Formula; Space group; Theory; SOC-induced split-off energy of the valence band [eV]; Valence-band spin splitting [meV]; Spin splitting of the conduction band [meV]
CuPt-ordered InAs0.5P0.5; R3m; r2SCAN + SOC; 0.24; 0.00; 0.00